Crystal, System, Functional, Remark, Quadrupole coupling C_Q of ¹¹⁵In [MHz], Field-gradient asymmetry η
a-InGaZnO4 at a low density of 5.53 g/cm³, "In atom (bonded to 5 O; to 6 O without the defect; 2.56 Å from the defect) at an O vacancy holding one H (charge +1; as H on metal; the missing O was bonded to 3 In and 1 Ga; nearest metals Ga at 1.9 Å, In at 2.5 Å, In at 2.5 Å, In at 2.6 Å and Ga at 3.3 Å)", r2SCAN meta-GGA, "such values missed their lab check, which had only other elements; a learned potential made the glass", 144, 0.43